Calculated properties

We ran RPBE on a Ge dangling bond (backed by two Si and one Ge) near the interface of SiO2 on relaxed Si0.5Ge0.5(001) (0.9 Å into the Si0.5Ge0.5 from interface 1, total charge 0, reaction: Ge-H + H′2 → Ge-H′ + HH′) (remark: one path at one site in one model; HSE06 and r2SCAN have different tops; the same calculation in HSE06 missed its lab check) and found that its energy of the transition state relative to the neutral passivated site alone and H2 in the gas is 3.48 eV.